Simulation summary

Within r²SCAN with HSE06 band edges, the Ag_{Cu} defect in cuprite dicopper oxide (with the pure elements as reservoirs) (remark: not converged with the cell's size; not checked against measurements) is found to have a defect formation energy E^f for a mid-gap Fermi level of 0.49 eV and an energetically most favorable charge state, Fermi level halfway between VBM and CBM of 0.00 e.